DFT results

[scalar-relativistic r²SCAN] isolated neutral P–Ca atom pair, collision: head-on, energy: CM frame, electronic state: lowest found (remark: not checked against measurements): distance of closest approach (at 1 eV) = 1.854 Å, distance of closest approach (at 3 eV) = 1.725 Å, distance of closest approach (at 10 eV) = 1.487 Å, distance of closest approach (at 30 eV) = 1.220 Å, distance of closest approach (at 100 eV) = 0.951 Å, distance of closest approach (at 300 eV) = 0.685 Å
[scalar-relativistic MP2] an isolated pair of neutral Sc and Kr atoms, lowest electronic state found, head-on collision, by centre-of-mass energy (remark: not checked against measurements): distance of closest approach (at 1 eV) = 2.418 Å, distance of closest approach (at 3 eV) = 2.077 Å, distance of closest approach (at 10 eV) = 1.730 Å, distance of closest approach (at 30 eV) = 1.411 Å, distance of closest approach (at 100 eV) = 1.078 Å, distance of closest approach (at 300 eV) = 0.808 Å
[scalar-relativistic PBE0] isolated neutral Y–Au atom pair, collision: head-on, energy: CM frame, electronic state: lowest found (remark: not checked against measurements): distance of closest approach (at 1000 eV) = 0.722 Å, distance of closest approach (at 3000 eV) = 0.527 Å
[scalar-relativistic PBE0] isolated neutral Zn–In atom pair, collision: head-on, energy: CM frame, electronic state: lowest found (remark: not checked against measurements): distance of closest approach (at 1000 eV) = 0.627 Å, distance of closest approach (at 3000 eV) = 0.4534 Å